free-standing TiO2(110) thin film (rutile, P42/mnm, 4 cation layers), 2×1 supercell of 38 Å², on each face 1 O sites each replaced by 2 Cl | one-shot HSE06 on r2SCAN+rVV10 orbitals and geometries (remark: not checked against measurements; these methods wrongly put other TiO2 phases below rutile) | excess energy over bulk rutile (P42/mnm) and free HCl and H2O at 0 K: 73.1 meV per cation